First-principles data

Within transition-state theory on ωB97M(2)//PBE0-D3(BJ), the gas-phase reaction SnMe3(NEt2) → SnHMe3 + EtN=CHMe (remark: not checked against measurements) is found to have a lg(k∞/s⁻¹) at T = 200 °C of -14.6, a lg(k∞/s⁻¹) at T = 300 °C of -9.7 and a lg(k∞/s⁻¹) at T = 400 °C of -6.2. Within transition-state theory on CCSD(T)//PBE0-D3(BJ), the gas-phase reaction Ge(OMe)4 → GeH(OMe)3 + HCHO (remark: not checked against measurements) is found to have a lg(k∞/s⁻¹) at T = 200 °C of -17.6, a lg(k∞/s⁻¹) at T = 300 °C of -12.1 and a lg(k∞/s⁻¹) at T = 400 °C of -8.2. the gas-phase reaction SnH3F → SnH2 + HF was studied in transition-state theory on ωB97M(2)//PBE0-D3(BJ) (remark: not checked against measurements), where its lg(k∞/s⁻¹) at T = 200 °C equals -10.4, its lg(k∞/s⁻¹) at T = 300 °C equals -6.1 and its lg(k∞/s⁻¹) at T = 400 °C equals -3.1. the gas-phase reaction RhHI2 → RhI + HI was studied in transition-state theory on ωB97M-V//PBE0-D3(BJ) (remark: not checked against measurements; the saddle lies below the separated products; unsure, as CCSD(T) disagrees; a ground state's spin is unsure; spin-orbit coupling is treated only roughly; spin-contaminated; the program warned about an electronic state; the products need a change of spin), where its lg(k∞/s⁻¹) at T = 200 °C equals 2.0, its lg(k∞/s⁻¹) at T = 300 °C equals 4.5 and its lg(k∞/s⁻¹) at T = 400 °C equals 6.0.